First-principles data

When BaPb4TeS4 [Imm2] is calculated with r²SCAN (remark: doubtful: the cell and its end members may not have kept one structure), the energy of mixing from BaPb4Te5 and BaPb4S5 in the Immm structure is 14.22 meV/atom.